crystal & system & functional & remark & log10 of the unblocked reaction probability per gas-surface encounter at 300 °C (no blocking by the layer) \\
\hline
CH$_{3}$OH(ads) → CH$_{2}$OH(ads) + H(ads) on Ru(0001) at a CH$_{2}$CHCHCH$_{2}$ precoverage of 2.0 nm⁻² & 1.02 nm² cell & harmonic transition-state theory on RPBE//rev-vdW-DF2 & any barrier to entering the layer is left out & -12.6 \\